DFT results

## tetragonal AlSc2N3 (No. 139), (001) surface, 19.5 Å thick film
DFT (LDA) results
WF: 3.46 eV

## orthorhombic NbTaNaKO6 (No. 25)
DFT-PBE results
calculated VBM–CBM gap: 1.88 eV

## rhombohedral ordered In0.8Ga0.2P (No. 160), (11-20) surface, 8.2 Å thick film
HSE06+D3(BJ)-ATM results
electron affinity (EA): 3.66 eV

## Fe2AsI, Te replacing As (Te_As) in a sheet, x_Te = 25%
DFT (LDA) results
density of states within about 0.4 eV of the Fermi energy: 0.572 states/eV per atom
spin polarisation near the Fermi level: -0.58 %
total spin moment per cell: 21.17 μ_B
maximum local spin moment: 2.602 μ_B

## rhombohedral ordered GaAs0.4Sb0.6 (No. 160), (11-20) surface, 6.3 Å thick film
DFT-PBEsol results
remark: doubtful: the gap is so narrow that the bands may be crossed or inverted
calculated VBM–CBM gap: 0.06 eV

## hexagonal Nb2TaN3 (No. 187), neutral Ta vacancy (V_Ta), 24-atom cell, chemical potentials of the pure elements
PET-MAD-S 1.6 (machine-learned potential) results
formation enthalpy: 3.19 eV

## rhombohedral copper thiogallate (No. 166), Sn replacing Ga (Sn_Ga), 1 out of 7
DFT-PBEsol results
density of states within about 0.4 eV of the Fermi energy: 0.351 states/eV per atom

## NbMo2TaS8 (P-6m2), neutral H interstitial, 36-atom cell
PW91 results
density of states within about 0.4 eV of the Fermi energy: 0.285 states/eV per atom

## trigonal ordered Ge0.125Si0.875C (No. 156), Ga replacing Si (Ga_Si) (site 6 of 7), x_Ga = 14.3%
PBE+D3(BJ) results
remark: doubtful
total spin moment per cell: 0.012 μ_B
maximum local spin moment: 0.036 μ_B

## orthorhombic Ag2PtIr (No. 25)
DFT-r2SCAN results
calculated VBM–CBM gap: 0.00 eV

## cubic ordered Sc0.75Al0.25N (No. 215)
DFT (LDA) results
harmonic average of the effective mass of holes over crystal directions: 1.950 m_0

## triclinic Al3Ga2InAs2P4 (No. 1), neutral Al vacancy (V_Al) (site 3 of 3), simulation box of 36 atoms
r2SCAN+D4 results
remark: doubtful: the moment doesn't fit the electron count, so bands are partly filled on this k-mesh
total spin moment per cell: 0.557 μ_B
maximum local spin moment: 0.122 μ_B